Simulation summary

| Compound | Space group | Case | Theory | Remark | Result | experiment |
|---|---|---|---|---|---|---|
| GeSi$_{3}$W$_{2}$ | No. 38 | (010) surface, film 6.9 angstroms in thickness | DFT-PBEsol | - | electron work function 4.43 eV | - |
| Mo$_{2}$TaW$_{2}$ | No. 42 | (010) surface, film 6.8 angstroms in thickness | DFT-PBE | - | surface energy γ 3.00 J m⁻² | - |
| GeSi3C3Sn | R3m | neutral H interstitial, 32-atom cell | DFT-PBEsol | - | N(E) within ~0.4 eV of E$_{F}$ 0.114 states/eV per atom | - |
| GeBiSbTe₄ | R3m, no. 160 | two-dimensional crystal, 1 layer | r²SCAN+rVV10 | doubtful | E$_{vac}$ − E$_{CBM}$ 4.17 eV | - |
| BiSbSe$_{3}$ | No. 62 | (100) surface, film 17.4 angstroms in thickness | DFT-r2SCAN | - | E$_{vac}$ − E$_{CBM}$ 4.35 eV | - |
| CoNiSi | Pmn21 | (100) surface, 3.7 Å film | DFT-PBE | - | electron work function 4.70 eV | - |
| Ge$_{2}$SeTe | No. 11 | - | rev-vdW-DF2 | - | ΔE$_{f}$ -0.16 eV atom⁻¹ | - |
| CoNi$_{2}$Si$_{6}$ | No. 164 | - | DFT-r2SCAN | doubtful: it includes the strain energy of another functional's geometry | ΔE$_{f}$ -0.40 eV atom⁻¹ | - |
| Cd$_{5}$HgS$_{3}$Te$_{3}$ | No. 6 | - | revPBE+D3(BJ) | - | ΔE$_{f}$ -0.40 eV atom⁻¹ | - |
| Co2AlSi2 | P-3m1 | - | DFT-PBE | - | average volume per atom 12.5 Å³/atom | - |
| Cd$_{6}$S$_{7}$Zn | No. 1 | neutral missing Cd atom (site 4 of 6), 28-atom cell, chemical potentials of the pure elements | PET-MAD-S 1.6 (machine-learned potential) | - | defect formation energy 4.30 eV | - |
| magnesium sulfide (MgS) | No. 186 | (10$\bar{1}$0) surface, film 10.5 angstroms in thickness | HSE06@PBE | - | E$_{vac}$ − E$_{CBM}$ 3.67 eV | - |
| cubic aluminum phosphide | - | - | HSE06@PBE | - | calculated electronic band gap 2.36 eV | band gap = 2.45 eV (300 K) |
| rutile titanium dioxide | No. 136 | (110) surface, film 16.2 angstroms in thickness | DFT-PBEsol | - | E$_{vac}$ − E$_{CBM}$ 5.65 eV | TiO2 (rutile, P42/mnm): electron affinity = 3.9 eV (approximate) |
| Cu$_{2}$Ni | No. 225 | (311) surface, film 11.4 angstroms in thickness | DFT-PBEsol | - | mean distance to the closest neighbouring atom 2.317 Å; film thickness measured between the outermost atomic centers 10.33 Å; minimum interatomic distance 2.268 Å | - |
| alpha-Si3N4 | P31c | O substituting for N (site 4 of 4), 1 in 16 | DFT-PBE | - | substitutional energy 1.26 eV | - |
| AlInSb$_{2}$ | No. 156 | - | DFT-PBE | - | calculated electronic band gap 0.25 eV | - |
| Be$_{2}$GeLiPb | No. 129 | (100) surface, film 7.9 angstroms in thickness | DFT-PBEsol | - | N(E) within ~0.2 eV of E$_{F}$ 0.176 states/eV per atom | - |
| Ge$_{6}$PbSn | No. 156 | Bi-for-Ge substitution (site 4 of 6), 1/24 substitution | DFT-PBEsol | - | N(E) within ~0.4 eV of E$_{F}$ 0.169 states/eV per atom | - |
| MgO$_{4}$Zn$_{3}$ | No. 156 | neutral missing Zn atom (site 4 of 6), 48-atom supercell | DFT-r2SCAN | doubtful: the moment doesn't fit the electron count, so bands are partly filled on this k-mesh | total spin moment per cell 1.728 μB; maximum site-projected spin moment 0.314 μB | - |
| CN$_{4}$Nb$_{4}$W | No. 156 | - | DFT-PBEsol | - | lattice parameter a 2.934 Å; lattice constant c 14.26 Å | - |
| L10 PdPt | - | - | DFT-PBE | - | N(E) within ~0.2 eV of E$_{F}$ 1.772 states/eV per atom; ⟨v$_{F}$⟩ 3.426 10⁵ m/s | - |
| Hg$_{2}$MgTe$_{3}$ | No. 156 | neutral Hg-on-Mg antisite, 24-atom supercell | DFT-PBEsol | - | mean outward relaxation of the nearest neighbours around the defect 0.031 Å; largest atomic shift in the host crystal 0.051 Å | - |
| beta-manganese pyrovanadate | - | (110) surface, film 15.3 angstroms in thickness | DFT-r2SCAN | - | E$_{vac}$ − E$_{CBM}$ 5.04 eV | Mn2V2O7 (phase not stated): electron affinity = 3.9 eV (film, n-type, undoped, UPS and optical gap) |